DFT results

According to transition-state theory on optB88-vdW//r²SCAN+rVV10 (no better than guessing on published processes), the initial uptake of HfCl4 after the inhibitor ethanol (100 Pa; a full layer wherever it stays) on bare Cu(111) versus hydroxylated monoclinic ZrO2(-111), with 4.5 bridging OH per nm² (precursor at 10 Pa) (remark: r2SCAN+rVV10 missed its lab check on sticking probabilities; first steps on ideal surfaces, not a film's selectivity; the limits are for a further step that takes 1 s or no time; this approach missed its lab check on selectivity; uptake on ZrO2 is rough) has a lower limit of log10 r_uptake(Cu(111)) − log10 r_uptake(ZrO₂) at 150 °C of -7.8, a lower limit of log10 r_uptake(Cu(111)) − log10 r_uptake(ZrO₂) at 250 °C of -8.7, a lower limit of log10 r_uptake(Cu(111)) − log10 r_uptake(ZrO₂) at 350 °C of -9.2, an upper limit of log10(R_Cu(111)/R_ZrO₂) for uptake at 150 °C of 0.3, an upper limit of log10(R_Cu(111)/R_ZrO₂) for uptake at 250 °C of 0.9 and an upper limit of log10(R_Cu(111)/R_ZrO₂) for uptake at 350 °C of 1.3.